Computed values

We ran r2SCAN+rVV10 on the etch step (*Ge)2Ge(OH)2 + H2O(g) + NH3(g) → (*Ge)Ge(OH)3 + *GeH + NH3(g) (H2O breaking the Ge-Ge back bond, with NH3 as the proton's relay; once the site has reacted with 1 H2O) on Ge(100)-(2×1):H with one H per dimer atom (1.28 nm² cell) (remark: the saddle covers only a later part of the step) and found that its out-of-plane dipole change per cell at the transition state (relative to the surface before reaction, positive outwards) is 0.19 e Å, its Hirshfeld partial charge on the reacting oxygen in the transition state is -0.29 e and its Hirshfeld partial charge on the reacting nitrogen in the transition state is -0.17 e.
When Cd/1H-WS2 free-standing monolayer with a four-S vacancy cluster made of two adjacent empty columns (one Cd atom) (where it lands) is calculated with r2SCAN+rVV10 (remark: this method missed its lab check), the normal distance to the central plane of the 2D layer is 2.17 Å.
When the band of the C-H stretch of CH2 bonded to Al and C (the higher in wavenumber of 2 such; one mode per cell) at the reacting site after the step O-H* + AlEt3 → O-AlEt2* + C2H6 on hydroxylated m-HfO2(-111) surface (OH coverage: 2.3 nm⁻² terminal, 2.3 nm⁻² bridging) (1.3 nm² cell) is calculated with r2SCAN+rVV10 (remark: not checked against measurements; the product may have lower forms), the out-of-plane IR intensity per cell is 8.1 km/mol.
When Cr migration by the vacancy mechanism in W (space group Pm-3n) (on W's site, paired with a vacancy of W) is calculated with optB86b-vdW on r2SCAN geometries (remark: the same calculation in r2SCAN missed its lab check on differences between solutes), the Ea for diffusion, equilibrium cv is 6.24 eV and the diffusion activation energy at constant vacancy concentration is 2.63 eV.
When Ag_Ga in GaP (gallium(III) phosphide) (net spin 3 μB at charge +1 and 2 μB at charge 0) is calculated with r2SCAN (remark: the spin is unsure; a lower electronic state was found; one charge would lose its carrier to a band; such barriers missed their lab check, and real ones can be far lower), the classical hole trapping barrier from configuration-coordinate potential energy curves, defect charge 0 before capture is 0.09 eV and the Marcus barrier for valence-band hole capture by the 0 charge state is 0.09 eV.
When the V_Al–Hf_Al pair in α-aluminium oxide (space group R-3c, rhombohedral) (charge -1, spin 1/2, about C1 symmetry) is calculated with PBEsol on HSE06 geometries, the total spin-up minus spin-down population of the Al atoms is -0.01 electrons, the total spin-up minus spin-down population of the Hf atoms is 0.00 electrons and the total spin-up minus spin-down population of the O atoms is 1.01 electrons.
When the etch step (*Ge)2(*GeH)Si(OH) + HF(g) + HF(g) → (*Ge)2(*GeH)SiF + HF(g) + H2O(g) (HF replacing OH, with a second HF as the proton's relay) on (100) surface of Si0.5Ge0.5 whose dimers each carry OH on silicon and H on germanium, on alternate sides of the row (at the Si that starts bonded to O at 1.66, Ge at 2.39, Ge at 2.39 and Ge at 2.46 Å, whose 1.66 Å bond breaks, 1.22 nm² cell) is calculated with RPBE//r2SCAN+rVV10 (remark: r2SCAN+rVV10 missed its lab check on barriers; one random arrangement of the alloy), the forward barrier from the adsorbed state is 0.96 eV and the largest forward energy span between any two states of the reaction profile, including desorption is 0.96 eV.
When H loss from SiH3CH3* to give SiH2CH3* and H* on the Si-terminated (10-12) facet of NbSi2 already carrying 13.7 Si adatoms per nm² (1.53 nm² cell) is calculated with RPBE//rev-vdW-DF2 (remark: the layer has a lower arrangement that the search missed; it binds differently on the clean surface), the transition-state destabilisation relative to the clean surface, both energies referenced to the gas (positive = less stable) is 1.14 eV.
We ran HSE06-D3(BJ)//r2SCAN+rVV10 on the reaction AsH3(g) → AsH2* + H* (dissociative adsorption) at two atoms of one trimer (bare As and bare As) on clean (111)B surface of InAs with 2×2 reconstruction (1.92 nm² cell) (remark: r2SCAN+rVV10 missed its lab check on barriers; other bonds change too) and found that its reverse barrier is 0.56 eV.
We ran r2SCAN on an O atom (neighbours Zn at 1.89 Å (which has 4 O), Zn at 1.91 Å (5 O), In at 2.10 Å (6 O); 3.59 Å from the defect) at an O vacancy with one H 3.3 Å away (charge -1; as H on metal; the missing O was bonded to 3 In and 1 Zn; the metals nearest to the vacant site are In at 1.7 Å, In at 2.1 Å, In at 2.5 Å, In at 2.7 Å and Zn at 3.7 Å) in In-Ga-Zn oxide (amorphous, 3:1:2 metal atomic ratio) (remark: not checked against measurements; a learned potential made the glass; it may ionize in a larger cell; metals trap two of the electrons, and in HSE06 such forms are almost never as stable as charge +1; without the cell's charged background, about 0.2 eV higher per unit of positive charge; with the core hole its sign may differ) and found that its ΔEB(O 1s, initial state) with respect to the pristine-film O average is -0.74 eV and its ΔEB(O 1s, initial state) with respect to the same site in the defect-free cell is -0.30 eV.
When Mn impurity in Hf (hafnium) (space group P63/mmc, hexagonal) is calculated with RPBE on r2SCAN geometries (remark: the same calculation in r2SCAN missed its lab check on differences between solutes), the equilibrium activation enthalpy of vacancy-assisted diffusion, with its most stable site as the zero of energy is 3.11 eV.
When AlHI* → AlI* + H* on Al/Cu-terminated η2-CuAl(001) (axes b < c < a) is calculated with harmonic transition-state theory on r2SCAN+rVV10//rev-vdW-DF2 (remark: the same calculation in rev-vdW-DF2 missed its lab check on barriers), the log10 kf(200 °C) in s⁻¹ is 5.4, the log10 kf(300 °C) in s⁻¹ is 6.8, the log10 kf(400 °C) in s⁻¹ is 7.9 and the log10 of the reverse reaction rate per site in s⁻¹ at unit coverages and 300 °C is 9.4.
We ran r2SCAN on r2SCAN+rVV10 geometries on a surface Si atom (bonded to 2 F and 2 O, and to O of the adsorbate; 1.2 Å below the adsorbate-free surface's top heavy atom) beside intact adsorbed MeOH on α-quartz SiO2(0001) with 9.7 F per nm² (coverage 0.70 per nm²) and found that its ground-state q_Bader(Si) is 3.26 e and its QTAIM charge of Si in the presence of the core hole, including the hole's charge is 3.52 e.
When the reaction Cu(hfac)(vtms)* → Cu(CF3C(O)CC(CF3)O)(vtms)* + H* on Cu(111) (hfac: hexafluoroacetylacetonate, vtms: vinyltrimethylsilane, SiC5H12) is calculated with r2SCAN+rVV10//rev-vdW-DF2 (remark: this method puts whole depositions too far uphill), the reaction energy with each species adsorbed separately is 0.16 eV.
We ran DD-r2SCAN on the Sn_Ga–Ca_Ga pair in β-gallia (space group C2/m, monoclinic) (in its lowest form at each charge) (remark: not checked against measurements) and found that its (+1/0) CTL above the VBM is 1.23 eV, its pressure derivative of the (+1/0) level position above the valence-band maximum is -6 meV/GPa and its rate of change with pressure of EC − ET for the (+1/0) level is 51 meV/GPa.
When the reaction SiH3CH3* → CH3* + SiH3* on Si-terminated PtSi(011) (axes b < a < c) precovered with 4.4 PF3 per nm² (1.58 nm² cell) is calculated with harmonic transition-state theory on optB88-vdW//rev-vdW-DF2 (remark: the same calculation in rev-vdW-DF2 missed its lab check on clean surfaces' barriers; counts from the reactant's rearranged layer; the search may have missed a lower arrangement of the layer), the log10 γ (reaction probability per gas-phase collision with the surface, no blocking by the layer, 300 °C) is -12.3.
We ran r2SCAN+rVV10 on polar orthorhombic (Pca21) Hf0.5Zr0.5O2 with Ba on 6.25% of the cation sites and W on 6.25% of the cation sites (stress-free, one quasi-random Hf14Zr14Ba2W2O64 cell, uniform polarization reversal through the tetragonal structure) (remark: this method missed its lab check; the tetragonal structure is distorted; real films switch at far lower fields) and found that its intrinsic coercive field from the maximum slope of the switching path, forward is 10.3 MV/cm and its ideal coercive field from the steepest point of the switching energy profile, backward is 12.0 MV/cm.
When a Zn atom (bonded to 4 O; 2.94 Å from the defect) at an O vacancy (charge +2; the missing O was bonded to 2 In and 2 Zn; nearest metals Zn at 2.4 Å, In at 2.5 Å, Zn at 2.7 Å, In at 2.8 Å and Zn at 2.9 Å) in amorphous In-Zn oxide (In:Zn = 1:1) is calculated with r2SCAN (remark: not checked against measurements; a learned potential made the glass; without the cell's charged background, about 0.2 eV higher per unit of positive charge; with the core hole its sign may differ), the ΔEB(Zn 1s, initial state) with respect to the pristine-film Zn average is 0.13 eV and the ΔEB(Zn 1s, initial state) with respect to the same site in the defect-free cell is -0.02 eV.
When Au_Zr in HfZrO4 (HZO) (space group Cmmm, orthorhombic) is calculated with DD-RSH-CAM, the ZPL position for electron capture by a center of charge -1 is 3.27 eV, the structural relaxation energy after a defect of charge -1 captures an electron is 1.59 eV, the average phonon energy for electron capture in charge state -1 is 78 meV, the lower bound to the Huang-Rhys S factor for electron capture at a centre in charge state -1 is 20.3, the classical electron capture barrier for charge state -1 is 0.45 eV and the free-to-bound emission peak (radiative electron capture, initial q = -1) is 1.68 eV.
When the S_N–Mg_Al pair in AlN (aluminum nitride) (charge +1, spin 1/2, about Cs symmetry, nucleus: Al with 4 N at 1.86 to 1.96 Å, 1.96 Å from the atom with the most spin) is calculated with PBEsol on HSE06 geometries, the ²⁷Al quadrupolar coupling constant is 8.61 MHz and the Voronoi spin population of the atom is 0.004 electrons.
When La diffusing by the vacancy mechanism in Mo2C (dimolybdenum carbide) (space group Pbcn, orthorhombic) (on Mo's site, paired with a vacancy of Mo, axes a < c < b) is calculated with optB86b-vdW on r2SCAN geometries (remark: the same calculation in r2SCAN missed its lab check), the diffusion activation energy at constant vacancy concentration is 1.84 eV.
We ran HSE06 on V_Al near the interface of coherently strained Al0.5Ga0.5N on GaN(0001) (1.6 Å into the Al0.5Ga0.5N from interface 1, the Ga face, (0001), of GaN against Al0.5Ga0.5N, at a site bonded to 4 N) (remark: one site in one model; this method missed its lab check) and found that its thermodynamic charge-state transition energy (-1/-2) from the valence band top of Al0.5Ga0.5N is 2.07 eV, its EC − Et (-1/-2, Al0.5Ga0.5N) is 2.08 eV, its thermodynamic charge-state transition energy (-2/-3) from the valence band top of GaN is 2.12 eV, its EC − Et (-2/-3, GaN) is 1.09 eV, its thermodynamic charge-state transition energy (-2/-3) from the valence band top of Al0.5Ga0.5N is 2.44 eV and its EC − Et (-2/-3, Al0.5Ga0.5N) is 1.71 eV.
We ran TASK on an N vacancy near the interface of HfO2 on GaN(0001) (1.5 Å into the GaN from interface 1, the Ga face, (0001), of GaN against HfO2) (remark: one site in one model; the defect moves or rebonds away from this site; includes a wider rearrangement of the stack; the same calculation in HSE06 missed its lab check) and found that its thermodynamic charge-state transition energy (+3/+1) from the valence band top of GaN is 1.14 eV.
We ran r2SCAN on r2SCAN+rVV10 geometries on an N atom (in a molecule with no bond to the surface; bonded to 3 H; accepting an H bond from O, donating an H bond to O) of intact adsorbed NH3 on OH/H-terminated Si(100)-(2×1) (one of each per dimer, all OH on the same side of the dimer row) (coverage 0.85 per nm²) (remark: the surface is metastable, as it has a lower form) and found that its ground-state q_Bader(N) is -1.28 e, its QTAIM charge of N in the presence of the core hole, including the hole's charge is -1.32 e and its number of electrons gained by the adsorbate on core-hole formation from Bader analysis, which overestimates the charge transfer is 0.16.